binary-encounter-Bethe (BEB) theory on Hartree-Fock orbitals with an ωB97M-V threshold gives gaseous GeCl3(NC4H8) (name: trichloro(pyrrolidino)germane) (remark: not checked against measurements) a total ionization cross section at an incident electron energy of 10 eV of 0.134 Å², a total ionization cross section at an incident electron energy of 12 eV of 0.427 Å², a total ionization cross section at an incident electron energy of 15 eV of 2.24 Å², a total ionization cross section at an incident electron energy of 20 eV of 7.38 Å², a total ionization cross section at an incident electron energy of 30 eV of 15.0 Å² and a total ionization cross section at an incident electron energy of 50 eV of 21.5 Å².

binary-encounter-Bethe (BEB) theory on Hartree-Fock orbitals with an ωB97M-V threshold predicts that gaseous BCl(AsH3) (name: (arsine)chloroboron) (remark: not checked against measurements) has a total ionization cross section at an incident electron energy of 10 eV of 0.164 Å², a total ionization cross section at an incident electron energy of 12 eV of 0.739 Å², a total ionization cross section at an incident electron energy of 15 eV of 2.08 Å², a total ionization cross section at an incident electron energy of 20 eV of 4.74 Å², a total ionization cross section at an incident electron energy of 30 eV of 8.05 Å² and a total ionization cross section at an incident electron energy of 50 eV of 10.2 Å².